Computed values

## CuMnSI (I2_12_12_1)
HSE06 results
volume: 25.5 Å³/atom

## W6FeP2 (P-4m2)
r²SCAN results
shear modulus μ: 139 GPa
tensile modulus: 357 GPa